{"formula": "amorphous InGaZnO4 of low density (5.53 g/cm³)", "case": "O atom (bonded to 5 Zn; 3.41 Å from the defect) at interstitial H (charge +1; as a hydroxyl; nearest metals Zn at 2.5 Å, In at 2.6 Å, Zn at 2.6 Å, Ga at 2.7 Å and Zn at 2.9 Å)", "xc": "LAK on r2SCAN geometries", "remark": "such values missed their lab check; a learned potential made the glass; the structure isn't a minimum in HSE06; includes a lasting rearrangement of the glass", "quadrupole coupling C_Q of ¹⁷O [MHz]": 2.12}
{"formula": "amorphous In-Ga-Zn oxide (In:Ga:Zn = 2:1:2)", "case": "O atom (neighbours In at 2.05 Å (which has 6 O), In at 2.14 Å (5 O), In at 2.17 Å (4 O); 2.58 Å from the defect) at an O vacancy holding two H (charge 0; as two H on metals; the missing O was bonded to 2 In and 2 Zn; nearest metals In at 2.2 Å, In at 2.2 Å, Zn at 2.6 Å, Zn at 3.1 Å and In at 3.7 Å)", "xc": "HSE06 on r2SCAN geometries", "remark": "such values missed their lab check; a learned potential made the glass; the sign means little, as η is near 1", "quadrupole coupling C_Q of ¹⁷O [MHz]": 3.95, "field-gradient asymmetry η": 0.86}
{"formula": "amorphous Ga2O3", "case": "O atom (neighbours Ga at 1.76 Å (which has 4 O), Ga at 1.81 Å (4 O); 2.56 Å from the defect) at an O vacancy holding one H (charge -1; as H on metal; the missing O was bonded to 3 Ga; nearest metals Ga at 1.5 Å, Ga at 1.7 Å, Ga at 2.2 Å, Ga at 2.9 Å and Ga at 3.4 Å)", "xc": "HSE06 on r2SCAN geometries", "remark": "such values missed their lab check; a learned potential made the glass; metals trap two of the electrons, and in HSE06 such forms are almost never as stable as charge +1; includes a lasting rearrangement of the glass", "quadrupole coupling C_Q of ¹⁷O [MHz]": -5.61, "field-gradient asymmetry η": 0.74}
{"formula": "amorphous In-Ga-Zn oxide (In:Ga:Zn = 5:1:6)", "case": "O atom (bonded to 2 In and 1 Zn; 2.67 Å from the defect) at interstitial H (charge -1; as H on metal; nearest metals In at 1.8 Å, Zn at 2.2 Å, Zn at 2.5 Å, Zn at 3.2 Å and In at 3.3 Å)", "xc": "DFT (r2SCAN)", "remark": "such values missed their lab check; a learned potential made the glass; usually not the lowest form at this charge", "quadrupole coupling C_Q of ¹⁷O [MHz]": 4.35, "field-gradient asymmetry η": 0.49}